Within rSCAN, CuAg2AsS4 in I-4 is found to have a computed band gap E_g of 0.6 eV.
Within GGA-PBEsol, Mg2Cd5Te7 in Imm2 is found to have an enthalpy of formation of -0.5 eV per atom.
Pd5Ti3 in P4/mmm (+1.6% biaxial strain in the (110) plane, other dimensions held) was studied in PET-MAD-S 1.6 (machine-learned potential), where its minimum optical phonon frequency ω_min at the Γ point (imaginary modes negative) equals 56.50 cm^-1.
PdPt3 in I4/mmm (+3% biaxial strain in the (001) plane, other dimensions held) was studied in EAM (force field), where its minimum optical phonon frequency ω_min at the Γ point (imaginary modes negative) equals 76.37 cm^-1.